Simulation summary

| Formula | Case | Theory | Remark | net per-cycle Cu growth at 300 °C [atoms/nm²] | net per-cycle Cu growth at 400 °C [atoms/nm²] |
|---|---|---|---|---|---|
| thermal ALD of copper on a Cu(111) surface from Cu(hfac)2 (hfac = hexafluoroacetylacetonate) followed by H$_2$O$_2$ | doses: 10 Pa for 2 s then 100 Pa for 10 s, with 5 s purges, hfac: hexafluoroacetylacetonate | a mean-field microkinetic model on r2SCAN+rVV10//rev-vdW-DF2 (worse than guessing on published processes) | this model missed its lab check; the precursor already loosens a ligand as it lands; the model has no sink for the precursor's carbon, so any that stays limits growth; saturation is unsure, as dense layers rebuild the surface; self-limited growth | 0.40 | 0.80 |